DFT results

hexagonal FeHf2N [P6_3/mmc]; TM; density of states within about 0.2 eV of the Fermi level 0.367 states/eV per atom; spin polarisation near the Fermi level -0.82 %; largest spin moment on one atom 1.361 μB
trigonal GaInAg2O4 [P-31m]; DFT-HSE06; median energy of the optical transitions 6.734 eV
CuV2O6 [P-1]; DFT-PBEsol (remark: doubtful); hole mass (harmonic mean over directions) 3.835 m_e
trigonal ZnPbS2 [P3m1], at 2 GPa; DFT-r2SCAN; computed band gap 0.91 eV
GaAl4AsSb4 [Imm2]; DFT-PBEsol; volume 27.9 Å³/atom
monoclinic SnAg2SrS3Se [P2_1]; SevenNet-0 (machine-learned potential); bulk modulus 28 GPa
trigonal Cu5NiRh4 [P3m1], +1% equibiaxial strain in (0001), other strain components zero; DFT-r2SCAN; density of states within about 0.2 eV of the Fermi level 0.854 states/eV per atom; spin polarisation near the Fermi level -17.03 %; largest spin moment on one atom 0.842 μB; energy relative to the unstrained cell 3.875 meV/atom; mean in-plane stress, positive in tension 4.693 GPa
CaAu4Sn [F-43m]; WC; density of states within about 0.2 eV of the Fermi level 0.258 states/eV per atom
Co2Cu3Ni3 [Pm]; PET-OMat-S (machine-learned potential); volume 11.1 Å³/atom
Li3Ba2SrAsSb2 [Amm2]; DFT-r2SCAN; energy of formation -1.08 eV/atom
NaIn2GaI4 [P2/m]; PET-OMat-S (machine-learned potential); shear modulus (Hill average) 6.58 GPa; Young's modulus (Hill average) 17.19 GPa; Poisson's ratio (Hill average) 0.306; longitudinal speed of sound in a polycrystal 2.329 km/s; transverse speed of sound in a polycrystal 1.232 km/s; elastic Debye temperature 120.2 K
orthorhombic Fe2MnGe3 [Cmmm]; DFT (LDA); volume 13.7 Å³/atom
tetragonal Ni2Fe3 [P4/mmm], under uniaxial strain of +1.6% in the [100] direction; DFT-HSE06; computed band gap 0.00 eV
tetragonal AgY5Se8 [I-4]; MS2; median energy of the optical transitions 4.546 eV
fluorite-type SiO2 [Fm-3m]; DFT-HSE06; density 4.355 g/cm³; mean distance to the nearest neighbour 1.952 Å; lattice constant a 4.508 Å; shortest distance from Si to another atom 1.952 Å; vs observed: SiO2 (amorphous, fused quartz glass): density = 2.2 g/cm³ (293 K)
hexagonal RuZrSi [P-62m], [1-100], [0001] shear strain component = +1.2%; DFT-r2SCAN; density of states within about 0.2 eV of the Fermi level 0.428 states/eV per atom; energy relative to the unstrained cell 0.906 meV/atom; shear stress 1.528 GPa
orthorhombic AlIn2Sb3 [Cmcm]; DFT-r2SCAN (remark: doubtful: it relaxed to a cell whose proportions differ from the given one's by over 8%); volume 26.7 Å³/atom
zincblende AlAs; DFT-PBEsol; hole mass (harmonic mean over directions) 0.233 m_e
monoclinic Cu4Co2Ni5 [Cm]; DFT-r2SCAN; volume 11.0 Å³/atom
rhombohedral WMoBa6O12 [R-3], biaxially strained by +1% in the (10-10) plane; DFT-HSE06; volume 18.5 Å³/atom
tetragonal ZnLiTlS2 [I-4m2]; DFT-PBEsol; energy of formation -0.79 eV/atom
monoclinic CdAg2SiS3Te [Pm]; DFT-PBEsol; volume 23.6 Å³/atom
tetragonal AlGaSc2N4 [I-4], under uniaxial strain of -1.5% in the [110] direction; MACE-MPA-0 (machine-learned potential); energy relative to the unstrained cell 1.169 meV/atom; uniaxial stress, positive in tension -2.002 GPa
C2H4S2 [Pna21], +2.25% shear strain between [010] and [100]; r²SCAN+D4 (remark: doubtful: the cell may not be fully relaxed); computed smallest direct gap 2.358 eV